Q: What does r2SCAN give for Pr3O4Br (Cmcm)?
A: The heat of formation is -3.44 eV/atom.

Q: What does r2SCAN+rVV10 give for K2Zn5As4 (Cmcm)?
A: The heat of formation is -0.44 eV/atom.

Task: estimate the r2SCAN result for ZrGe2O6 (P-31m).
Answer: heat of formation -2.44 eV/atom

Task: estimate the r2SCAN+U result for GdCu6O8Cl (Fm-3m).
Answer: heat of formation -1.25 eV/atom

In the lab, Sc3Si5 (AlB2 type, P6/mmm) shows a formation enthalpy of -569 kJ/mol, or -0.737 eV/atom (298 K).
Task: estimate the r2SCAN result for Sc3Si5 (P-62m).
Answer: heat of formation -0.63 eV/atom

Experimentally, ZrO2 (monoclinic, P21/c) has a formation enthalpy of -261.5 kcal/mol (298 K).
Task: estimate the HSE06+D3 result for orthorhombic-I ZrO2 (Pbca).
Answer: heat of formation -3.63 eV/atom

Q: What does r2SCAN give for NdMgNi4 (F-43m)?
A: The heat of formation is -0.27 eV/atom.

Task: estimate the r2SCAN+rVV10 result for KBaCu2Te4 (I4mm).
Answer: heat of formation -0.82 eV/atom

Q: What does r2SCAN give for Ag5Zn4 (I4/mmm)?
A: The heat of formation is -0.02 eV/atom.

Task: estimate the r2SCAN result for Ti5In2Sn (I4/mmm).
Answer: heat of formation -0.29 eV/atom

Task: estimate the r2SCAN result for CsSbTeO6 (Imma).
Answer: heat of formation -1.54 eV/atom

Task: estimate the PBEsol result for Na2PdP (Cmcm).
Answer: heat of formation -0.40 eV/atom

Q: What does r2SCAN+U give for Mn3Sn(PO4)4 (Pm)?
A: The heat of formation is -2.31 eV/atom.

Q: What does r2SCAN give for Sr2RuTaO6 (P2_1/c)?
A: The heat of formation is -2.75 eV/atom.

Q: What does PBEsol give for ordered Ta0.5Nb0.5C (R-3m)?
A: The heat of formation is -0.65 eV/atom.

Experiment gives Ce3Te4 (I-43d) a formation enthalpy of -1140 kJ/mol (calorimetry).
Q: What does r2SCAN give for Ce3Te4 (I-43d)?
A: The heat of formation is -1.77 eV/atom.

Task: estimate the r2SCAN result for Ag3BiTe3 (R-3).
Answer: heat of formation -0.13 eV/atom

Task: estimate the r2SCAN+rVV10 result for ordered Hg0.5Zn0.5PbSb2 (I-4).
Answer: heat of formation 0.07 eV/atom

Task: estimate the r2SCAN result for Zn2SbI (I-42d).
Answer: heat of formation -0.28 eV/atom

Q: What does r2SCAN+rVV10 give for MnSb2Se4 (C2/m)?
A: The heat of formation is -0.47 eV/atom.

Task: estimate the r2SCAN result for Sr14Sn3As12 (R3).
Answer: heat of formation -1.22 eV/atom

Task: estimate the r2SCAN result for ZrNi3Ge2 (Pnma).
Answer: heat of formation -0.43 eV/atom

Q: What does r2SCAN give for Fe14CoSi (Cmmm)?
A: The heat of formation is -0.09 eV/atom.

Q: What does HSE06 give for Ag4W5O17 (P-1)?
A: The heat of formation is -1.66 eV/atom.

Task: estimate the r2SCAN result for Y3SiS2 (Immm).
Answer: heat of formation -1.88 eV/atom

Task: estimate the r2SCAN result for Sc5SbTe5 (C2/m).
Answer: heat of formation -1.36 eV/atom

Q: What does r2SCAN give for Rh2NbGa (I4/mmm)?
A: The heat of formation is -0.69 eV/atom.

Q: What does r2SCAN give for WMo2 (Fmmm)?
A: The heat of formation is 0.00 eV/atom.

Q: What does r2SCAN+U give for Ca2Mn3O8 (C2/m)?
A: The heat of formation is -2.43 eV/atom.

Task: estimate the r2SCAN result for ThPd4 (P4/m).
Answer: heat of formation -0.80 eV/atom

Q: What does r2SCAN give for Pd5TlP (P4/mmm)?
A: The heat of formation is -0.45 eV/atom.

Experiment gives In2S3 (I41/amd) a formation enthalpy of -356 kJ/mol.
Task: estimate the HSEsol result for In2S3 (R-3c).
Answer: heat of formation -0.68 eV/atom